DFT results

IF3 [Cmc21] / rVV10 (remark: doubtful: the cell's symmetry or starting geometry may have kept it from a lower structure) / lowest optical phonon at the zone centre (negative if imaginary) 23.92 cm⁻¹
tetragonal Au<sub>3</sub>ZnGa<sub>2</sub> [No. 123] / optB88-vdW (remark: doubtful: it includes the strain energy of another functional's geometry) / formation energy -0.1 eV/atom
ScAl2CNO [R-3m], -3% uniaxial strain along [11-20] / SevenNet-l3i5+D3(BJ) (machine-learned potential) (remark: without LO-TO splitting) / highest zone-center phonon 762 cm-1
RbK3Na4S4 [#107] / MS0 / formation energy -1.2 eV/atom
tetragonal CaCuTeF [No. 129], -1.5% biaxial strain in the (001) plane / GGA-PBEsol / energy relative to the unstrained cell 2.810 meV/atom / mean in-plane stress, positive in tension -1.539 GPa
trigonal Ti<sub>2</sub>Zr<sub>3</sub>WC<sub>3</sub> [No. 156], on the lattice of Ti2Ta3WC3 / HSE06 / density of states within about 0.2 eV of the Fermi level 0.510 states/eV per atom
NiAu4Cu [P4/mmm] / SevenNet-l3i5 (machine-learned potential) / elastic constant C44 19.71 GPa / Poisson's ratio (Hill average) 0.455 / longitudinal speed of sound in a polycrystal 2.840 km/s / transverse speed of sound in a polycrystal 0.817 km/s / elastic Debye temperature 110.2 K
Pd2Cu2Zn [I4/mmm], on the lattice of Pd2Au2Zn / HSE06 / density of states within about 0.2 eV of the Fermi level 0.219 states/eV per atom
monoclinic Sn<sub>3</sub>Pb<sub>3</sub>S<sub>2</sub>Se<sub>4</sub> [No. 5] / PET-OMAD-S (machine-learned potential) / shear modulus (Hill average) 22.84 GPa / Young's modulus (Hill average) 59.55 GPa / highest zone-centre vibration of the computed cell 192.6 cm⁻¹ / Poisson's ratio (Hill average) 0.304 / longitudinal speed of sound in a polycrystal 3.376 km/s / transverse speed of sound in a polycrystal 1.792 km/s
tetragonal CdAlInS<sub>4</sub> [No. 82] / GGA-PBEsol / electron effective mass 0.25 m_e
rhombohedral Be<sub>4</sub>Zn<sub>4</sub>S<sub>5</sub>Se<sub>3</sub> [No. 160] / PET-OMAD-S (machine-learned potential) / lowest optical phonon at the zone centre (negative if imaginary) 35.28 cm⁻¹ / mean lattice thermal conductivity at 300 K 19.13 W/(m K) / lattice thermal conductivity across the c axis at 300 K 22.73 W/(m K) / lattice thermal conductivity along the c axis at 300 K 11.95 W/(m K) / mean lattice thermal conductivity at 300 K with a single isotope of each element 20.75 W/(m K)
Rh2O3(II)-type gallium oxide, +0.5% biaxial strain in the (010) plane / HSE06 / lowest optical phonon at the zone centre (negative if imaginary) 137.1 cm⁻¹